Calculated properties

Crystal & Space group & Case & Functional & Remark & Result \\
\hline
the gas-phase ion-pair formation e⁻ + CrO2(OEt)2 → CrO2(OEt)⁻ + OEt⁺ (rearranged) + e⁻ & - & - & PBE0-D3(BJ)//ωB97X-D3(BJ) & not checked against measurements; the double hybrid and the other functionals disagree & thermochemical threshold at 0 K 6.68 eV \\
amorphous gallium zinc oxide with an atomic Ga:Zn ratio of 1:5 & - & O atom (bonded to 1 Ga and 3 Zn; 3.97 Å from the defect) at an O vacancy with one H 2.3 Å away (charge -1; as H on metal; the missing O was bonded to 1 Ga and 3 Zn; the metals nearest to the vacant site are Zn at 1.3 Å, Ga at 1.5 Å, Zn at 2.0 Å, Zn at 2.4 Å and Zn at 3.5 Å) & r²SCAN & not checked against measurements; a learned potential made the glass; metals trap two of the electrons, and in HSE06 such forms are almost never as stable as charge +1; without the cell's charged background, about 0.2 eV higher per unit of positive charge; with the core hole its sign may differ & O 1s binding energy shift without final-state effects, relative to the O average in the defect-free film -0.23 eV; initial-state contribution to the O 1s binding energy shift, referenced to the same atom with no defect present -0.35 eV \\
gaseous InCl2(hmds) & - & name: (bis(trimethylsilyl)amido)dichloroindium & binary-encounter-Bethe (BEB) theory on G0W0 levels//ωB97X-D3(BJ) & not checked against measurements & σ$_{ion}$ (total, electron impact, 10 eV) 0.0932 Å²; σ$_{ion}$ (total, electron impact, 12 eV) 0.959 Å²; σ$_{ion}$ (total, electron impact, 15 eV) 5.09 Å²; σ$_{ion}$ (total, electron impact, 20 eV) 14.3 Å²; σ$_{ion}$ (total, electron impact, 30 eV) 26.8 Å²; σ$_{ion}$ (total, electron impact, 50 eV) 36.5 Å² \\
amorphous indium gallium zinc oxide with an atomic ratio of In:Ga:Zn = 3:1:1 & - & In atom (bonded to 6 O at 2.11 to 2.25 Å), no defects, quench #8 & r²SCAN & such values missed their lab check, which had only other elements; a learned potential made the glass & ¹¹⁵In quadrupolar coupling constant C_Q -120 MHz; electric field gradient asymmetry parameter 0.25 \\
a single P adatom on Rh(110) & - & - & PBEsol & not checked against measurements & ΔE$_{ads}$ from the free atom (negative = exothermic) -6.633 eV \\
rutile germania & P4$_2$/mnm, tetragonal & complex formed by an oxygen vacancy defect and substitutional aluminum on the germanium site, charge 0, spin 1/2, about C2v symmetry, nucleus: Ge with 5 O at 1.83 to 1.90 Å, with the most spin, mean of 2 alike & r2SCAN on HSE06 geometries & this charge is never the stable one & ⁷³Ge quadrupolar coupling constant 17.4 MHz; Voronoi spin population of the atom 0.226 electrons \\
nitrogen substituting for oxygen together with added fluorine near the amorphous SiO$_2$/amorphous InGaZnO$_4$ interface & - & 1.3 Å into the a-InGaZnO$_4$ from interface 1 & HSE06 & one site in one model; its depth differs with its charge; this method missed its lab check & isotropic N-14 hyperfine coupling constant of the atom with the largest spin density, charge state +3 16.8 MHz \\
amorphous Al2O3 with 7.2 OH per nm² & - & C atom (bonded to N and 3 C; C-N 1.46 Å, C-C 1.53 to 1.54 Å) of intact adsorbed Mo(NtBu)2(NMe2)2, coverage 0.45 per nm² & r2SCAN ΔSCF on r2SCAN+rVV10 geometries & its lab check passed, but had no case like this; one small patch, and a learned potential made the glass; the surface is metastable, as it has a lower form; at best metastable, as a reacted form is lower; a bond of the surface opens & E$_B$(C 1s) (adsorbate-free surface E$_{vac}$ = 0, calibrated to one experimental line) 291.33 eV \\
amorphous gallium zinc oxide with an atomic Ga:Zn ratio of 1:1 & - & Zn atom (bonded to 5 O; to 4 O without the defect; 3.48 Å from the defect) at an O vacancy (charge 0; the missing O was bonded to 2 Ga and 1 Zn; nearest metals Zn at 1.5 Å, Ga at 1.6 Å, Ga at 2.5 Å, Zn at 3.0 Å and Ga at 3.3 Å) & LAK on r2SCAN geometries & such values missed their lab check; a learned potential made the glass & nuclear quadrupole coupling constant C_Q of ⁶⁷Zn -27.0 MHz \\
parallel bilayer of Bi2SeTe2 midway between AbCaB CaBcA and AbCaB AbCaB stacking & - & atomic planes listed from the bottom, A/B/C for anions and a/b/c for cations & LDA & not checked against measurements & energy relative to AbCaB CaBcA stacking 65.54 meV per unit cell; interlayer spacing d (between the facing atomic planes) 2.999 angstrom \\
zinc-blende aluminum arsenide & F-43m, cubic & substitutional oxygen on the arsenic site, net charge +1, off-centre O in the optimised geometry & HSE06 (partly with r2SCAN force constants) + T-matrix & not checked against measurements; the defect's scattering is probably a little low; a charged defect's resonance can depend on the cell's size & f$_{res}$,min from the phonon scattering phase shifts, sharp or broad resonance 4.5 THz \\
a Ge dangling bond (backed by three Ge) near the interface of SiO2 on Ge(001) & - & 1.1 Å into the Ge from interface 2, total charge 0, reaction: Ge• + HF → Ge-F + H & r2SCAN+rVV10 & one path at one site in one model; a route with other bond changes is lower; not checked against measurements & activation energy of the forward reaction 2.16 eV; reverse barrier 0.35 eV \\
a-Ta$_2$O$_5$ & - & reaction Ta-O + H2S → Ta-SH + H-O of one molecule with one Ta-O bond, attack on Ta bonded to 6 O, cleaving one typical 1.9 Å bond to O that bridges 2 Ta at 141° & rev-vdW-DF2 on r2SCAN+rVV10 geometries & barely checked against measurements; a learned potential made the glass; other bonds change too; probably about 0.2 eV too low, to judge by coupled cluster on molecules; the search is unsure in glasses with a metal; the attacked bond doesn't fully break & TS energy (relative to the isolated molecule and bare glass) 2.32 eV; transition-state energy above the molecule's lowest state beside the bond 0.52 eV \\
aminated monoclinic HfO2(001), with 3.8 bridging NH2 and 3.8 bridging OH per nm² & - & C atom (bonded to 2 C and O) of intact adsorbed hexafluoroacetylacetone (enol), coverage 0.95 per nm² & r2SCAN+rVV10 & the surface is metastable, as it has a lower form; at best metastable, as a reacted form is lower; a bond of the surface opens & shortest C–C bond 1.34 angstrom; length of the longest carbon–carbon bond 1.50 angstrom; C-O bond distance 1.34 angstrom; height h above the top non-H atom of the adsorbate-free slab 2.9 angstrom \\
alpha-germanium selenide & Pnma, orthorhombic & substitutional ruthenium on the germanium site & HSE06 & less sure for a partly filled d or f shell; a charge may not be stable & (1-/2-) double acceptor level below the conduction band 0.22 eV \\
HZO & P2$_1$, monoclinic & substitutional palladium on the hafnium site, alloy with an ordered atomic arrangement & HSE06 & less sure for a partly filled d or f shell; the host's gap may be too narrow & (0/1-) acceptor level above the valence band 1.99 eV; (0/1-) acceptor level below the conduction band 3.75 eV; (1-/2-) double acceptor level above the valence band 2.74 eV; (1-/2-) double acceptor level below the conduction band 2.99 eV; (2-/3-) triple acceptor level above the valence band 3.78 eV; (2-/3-) triple acceptor level below the conduction band 1.95 eV \\
half-monolayer (2×1) phase of O in triply coordinated sites on W(110) & - & F atom (in F5Mo; bonded to Mo, and to W of the surface; one of 2 alike) of reacted MoF6 (split into F5Mo (on O and W) and F (on W)), areal coverage of 0.88 per square nanometer & RPBE ΔSCF on r2SCAN+rVV10 geometries & not checked against measurements; other products may be lower & ΔBE(F 1s) vs. F bonded to Mo in MoF$_6$(g) (adsorbate-free surface work function Φ added) -3.53 eV \\
hydrogenated amorphous silicon, with 10% H (modelled as H12Si108) & - & reaction Si-Si + HBr → Si-Br + H-Si of one molecule with one Si-Si bond, at one 2.43 Å bond picked for a low product, with the attacked Si bonded to 4 Si, and the leaving Si to 4 Si at angles of 62°, 91° and 119° to the bond & PBE0-D3(BJ) on r2SCAN+rVV10 geometries & a learned potential made the glass & calculated band gap at Γ of the host cell before the molecule is added 2.23 eV \\
carbon & Fd-3m, cubic & B on C's site at the intrinsic stacking fault on (111), charge state 0, with its electron or hole retained, as under heavy doping & r2SCAN (VASP) & - & net atomic charge of B from Bader analysis, site nearest the fault plane 2.0 e; minimum B–C separation for the site nearest the fault plane 1.591 angstrom; B off-site displacement (site nearest the fault plane) 0.01 angstrom; Bader charge on B in the bulk-like region far from the fault 2.0 e; distance from B to its nearest C neighbor in the bulk-like region far from the fault 1.573 angstrom; off-center displacement of B far from the fault 0.01 angstrom \\
amorphous indium gallium zinc oxide with an atomic ratio of In:Ga:Zn = 1:3:6 & - & O atom (neighbours Ga at 1.82 Å (which has 4 O), Zn at 1.93 Å (4 O), Zn at 1.93 Å (5 O)), defect-free, melt-quenched sample 6, broadened by 1 eV, energy scale aligned to the experimental peak of ZnO & LAK with a full core hole on r2SCAN geometries & such values missed their lab check; a learned potential made the glass & O K-edge absorption onset at a cross section of 0.25 Mb 532.09 eV; center of gravity of the O K-edge absorption from 528 to 548 eV 538.79 eV; O K-edge XAS peak position (1st of 3 peaks) 534.4 eV; energy of the 2nd of 3 peaks in the O K-edge XANES 537.9 eV; oxygen K-edge NEXAFS peak position (3rd peak out of 3) 543.8 eV \\
protolytic elimination of HI from Hf(NH$_2$)I$_3$ + NH$_3$ to form Hf(NH$_2$)$_2$I$_2$ in the gas phase & - & - & ωB97X-D3(BJ) & - & r(Hf–I) of the reacting bond in the first reactant 2.67 angstrom; Mayer bond order (MBO) of the reactive Hf–I bond in the first reactant 1.16; Hirshfeld charge of Hf in the first reactant 0.51 e; reacting H-N bond distance in reactant 2 1.01 angstrom; H–N Mayer bond order in the second reactant (reacting bond) 1.00 \\
hydroxylated α-cristobalite SiO$_2$(101) (single silanols, 4.9 OH/nm²) & - & C atom (in C4H12N2Si; bonded to 3 H and N; one of 3 alike) of the adsorbed product of the step O-SiH(NMe2)2* + H → O-SiH(NMe2)(NMeCH2)* + H2 (earlier: SiH(NMe2)3 binds at O-H and loses NMe2 as HNMe2), areal coverage of 0.61 per square nanometer & HSE06 ΔSCF on r2SCAN+rVV10 geometries & not checked against measurements; the product may have lower forms & shift in carbon 1s binding energy from that of carbon bonded to 3 H and N in tris(dimethylamino)silane vapour 0.13 eV \\
(001) superlattice composed of the perovskites SrTiO$_3$ and SrHfO$_3$ & - & Pc phase at zero stress, repeating sequence of 3 and 1 cation layers & DD-PBE0 on r2SCAN+rVV10 geometries & not checked against measurements; its symmetry isn't settled & calculated E$_{gap}$ 3.83 eV \\
amorphous In-Ga-Zn oxide (In:Ga:Zn = 4:1:1) & - & O atom (bonded to 3 In; 1.89 Å from the defect) at interstitial H (charge +1; as a hydroxyl; nearest metals In at 2.5 Å, Zn at 2.5 Å, In at 2.6 Å, In at 2.8 Å and In at 3.0 Å) & HSE06 on r2SCAN geometries & such values missed their lab check; a learned potential made the glass & electric quadrupole coupling constant C_Q of the O-17 nucleus 3.44 MHz \\
amorphous Ga-Zn oxide (Ga:Zn = 1:2) & - & O atom (bonded to 1 Ga and 3 Zn; 3.06 Å from the defect) at an O vacancy (charge +2; the missing O was bonded to 1 Ga and 2 Zn; nearest metals Zn at 1.7 Å, Ga at 2.6 Å, Zn at 3.1 Å, Zn at 3.2 Å and Ga at 3.3 Å) & r²SCAN & such values missed their lab check; a learned potential made the glass; the sign means little, as η is near 1 & electric quadrupole coupling constant C_Q of the O-17 nucleus -2.33 MHz; electric field gradient asymmetry parameter 0.90 \\
gaseous Mo(dmae)2 & - & name: bis(2-dimethylaminoethoxo)molybdenum & G0W0@ωB97X-D3(BJ)//ωB97X-D3(BJ) & not checked against measurements; a ground state's spin is unsure & BE of occupied level 1 (levels counted from the highest, degeneracies grouped) 5.4 eV; BE of occupied level 2 (levels counted from the highest, degeneracies grouped) 6.2 eV; BE of occupied level 3 (levels counted from the highest, degeneracies grouped) 6.7 eV; BE of occupied level 4 (levels counted from the highest, degeneracies grouped) 7.0 eV; BE of occupied level 5 (levels counted from the highest, degeneracies grouped) 8.3 eV; BE of occupied level 6 (levels counted from the highest, degeneracies grouped) 8.5 eV \\
a bilayer of HfSSe (S-Hf-Se from the bottom) on HfSe2 in AbC AcB stacking & - & sites lettered from the bottom, anions in capitals, strained to a common lattice & HSE06 on r2SCAN+rVV10 geometries & not checked against measurements & VB edge position at Γ relative to E$_{vac}$ on the upper side -6.030 eV; share of the VBM partial charge density in layer 1 from the bottom 100 %; share of the VBM partial charge density in layer 2 from the bottom 0.00 %; vacuum-aligned CBM at M (top-side vacuum reference) -4.879 eV; wavefunction weight on layer 1 from the bottom at the conduction band edge E$_c$ 80 %; wavefunction weight on layer 2 from the bottom at the conduction band edge E$_c$ 20 % \\
Si(110), with one H on each top Si atom & - & etch step (*Si)(*SiH)2SiF + HF(g) + H2O(g) → (*Si)(*SiH)SiF2 + *SiH2 + H2O(g) (HF breaking the Si-Si chain bond, with H2O as the proton's relay), 1.25 nm² cell & r2SCAN+rVV10 & - & Si-F distance at the transition state (a bond that the reaction forms) 1.72 Å; O-H distance at the transition state (a bond that the reaction forms) 0.98 Å; Si-H distance at the transition state (a bond that the reaction forms) 1.75 Å; scissile F–H bond length in the transition structure 1.76 angstrom; scissile O–H bond length in the transition structure 1.41 angstrom; scissile Si–Si bond length in the transition-state geometry 2.55 angstrom \\
Si dangling bond (backed by three Si) with added NH2 near the interface of nitrided SiO2 on Si(001) & - & z = 1.4 Å into Si, with z = 0 at interface 1 & r²SCAN & one site in one model; its depth differs with its charge; this method missed its lab check & N-H bond length, charge state 0 1.007 angstrom; harmonic N-H stretch wavenumber, charge state 0 3612 1/cm; anharmonic ν(N-H), q = 0 3471 1/cm; harmonic N–²H stretching frequency, charge state 0 2640 1/cm; ν$_{anh}$(N-D), charge 0 2564 1/cm \\
unmodified iridium (111) & - & ordered monolayer of the carboxylic acid C8H8O2 (R-COOH → RCOO* + ½ H2, R = benzyl) & r2SCAN+rVV10 on rev-vdW-DF2 geometries & this kind of calculation missed its lab check & surface density that minimises the energy per adsorbed molecule (3.93, 4.49 and 5.24 compared) 3.93 molecules/nm² \\
oxidation of the Si–H bond in the silicon cluster model Si(SiH$_3$)$_2$(OH)–H by aqueous H$_2$SO$_5$ & - & extra explicit H2O: 3, etchant: 1 M and preassociated, oxidation: multistep & ωB97M-V/SMD//B3LYP-D4 & this method missed its lab check & Δ‡G at 25 °C (greatest increase from the reactants or any preceding local minimum) 119.4 kJ/mol; log10 of the per-bond transition state theory rate in s⁻¹ at 25 °C with 1 M preformed etchant complex -8.1 \\
β-Si3N4 & P63/m & Sn on Si's site, neutral & HSE06 (partly with r2SCAN force constants) + T-matrix & not checked against measurements; this method makes the pure crystal's conductivity far too high & f$_{res}$,min from the phonon scattering phase shifts, sharp or broad resonance 4.1 THz \\